Simulation summary

compound  space group  theory  mean Bader basin volume (Mn) [Å³]  mean Bader basin volume (H) [Å³]  mean Bader basin volume (S) [Å³]  mean Bader basin volume (O) [Å³]
Mn(HSO4)2  P21/c  r2SCAN+U  10.0  1.7  3.5  16.7